- monoclinic ZrO2 (P21/c), Pt on Zr's site, charge -3, spin 1/2, about C1 symmetry, nucleus: O with 1 Pt at 2.03 Å and 3 Zr at 2.07 to 2.23 Å, 2.03 Å from the atom with the most spin: HSE06 (remark: this charge is never the stable one) p-orbital spin population in the atom's PAW sphere 0.005 electrons